At the HISS level, an O vacancy with 2 N in place of 2 O beside it near the interface of monoclinic HfO2(001) on amorphous SiO2 (0.7 Å into the monoclinic HfO2 from interface 1) (remark: one site in one model; a metastable level in HSE06; involves a charge at which two N have bonded as N2 or its anion; the defect moves or rebonds away from this site; a nearby site is lower; a lower state of another sort isn't counted; the same calculation in HSE06 missed its lab check) shows a CTL (+4/+3) relative to the m-HfO$_{2}$ VBM of 2.00 eV.